CsTlLi2Br4 in I-42m by PBEsol -> crystal density 4.288 g/cm^3, average distance from each atom to its closest neighbor 2.831 Å, cell length a 7.454 Å, unit cell dimension c 9.350 Å, average Li-site bond length (2 nearest neighbors) 2.651 Å
triclinic CaGe₂O₅ by r2SCAN -> effective mass of electrons 0.35 m0
SiSn in P4₁22, sheared by +1.8% between the [100] and [001] axes by r2SCAN -> average distance from each atom to its closest neighbor 2.518 Å, shortest Sn–neighbor distance in the first coordination shell 2.602 Å, longest Sn–neighbour distance in the first coordination sphere 2.757 Å
Hf₂NbTl in Cmcm by PBEsol -> lowest zone-center optical phonon frequency (negative if imaginary) 52.13 cm⁻¹
HgCd4SSe4 in R3m by PET-MAD-S 1.6 (machine-learned potential) -> lowest zone-center optical phonon frequency (negative if imaginary) 19.73 cm⁻¹
Cu₄CdHgBr₈ in Amm2 by HSE06 -> volume 28.6 Å³/atom
ilmenite nickel titanate by LDA+U -> max. atomic spin moment ms 1.655 μ_B; vs experiment: ordered moment = 2.2 μB (trigonal, for Ni, 4.2 K)
AgPAsN in P1 by PBEsol -> formation energy 0.11 eV/atom
VCo₅Ga₆ in Immm by PET-OMat-S (machine-learned potential) -> compression modulus 158 GPa
Tl₂BiSbO₈ in Immm by LDA (remark: doubtful: it includes the strain energy of another functional's geometry) -> formation energy -1.21 eV/atom
CdHgZn₃S₅ in R3m by HSE06 (remark: doubtful: it includes the strain energy of another functional's geometry) -> formation energy -0.72 eV/atom
EuFCl in P4/nmm, uniaxial [001] strain of +1% by r2SCAN -> max. atomic spin moment ms 6.598 μ_B, E(ε) − E(0) 0.199 meV/atom, applied uniaxial stress (σ > 0 for tension) 0.526 GPa
body-centered cubic argon, under an applied pressure of 2 GPa by LDA -> calculated Eg 8.32 eV; vs experiment: Ar (fcc, Fm-3m) at ambient pressure: band gap = 14.19 eV
Ag₂CdSiSSe₃ in Cm by LDA (remark: doubtful: it includes the strain energy of another functional's geometry) -> formation energy -0.30 eV/atom
strontium trisulfide in P4̄2₁m by AM05 -> calculated direct gap Eg,dir 1.379 eV
silver phosphide in Pm3̄m by optB88-vdW -> volume 28.6 Å³/atom
Sn₃Te₄ in R3̄m by LAK -> DOS within ~0.2 eV of EF 0.194 states/eV per atom
W₅V₃ in Cmmm by PBEsol -> formation energy -0.08 eV/atom
SrO2 in Pnma, +1.5% biaxial strain in the (010) plane by HLE17 -> calculated direct gap Eg,dir 4.062 eV
C₄H₅N₃O₂ in P1, uniaxial [100] strain of -1.5% by HSE06+D3 -> calculated direct gap Eg,dir 3.408 eV, direction-averaged hole mass mh (harmonic mean) 1.771 m0
C7H5NTe5 in P-1 by LDA (remark: doubtful: it includes the strain energy of another functional's geometry) -> formation energy 0.34 eV/atom
Lu2Cr2C3 in C2/m, +1.6% biaxial strain in the (100) plane by PET-MAD-S 1.6 (machine-learned potential) -> volume 12.7 Å³/atom
HgZnSe₂ in Cm, uniaxial [112̄0] strain of +0.75% by PBEsol (remark: doubtful: it relaxed to a cell whose proportions differ from the given one's by over 8%) -> volume 25.6 Å³/atom
Ni₅InCu₄Bi₂ in Cm, in the Ni₅AgCu₄Bi₂ lattice by HSE06 -> DOS within ~0.4 eV of EF 0.354 states/eV per atom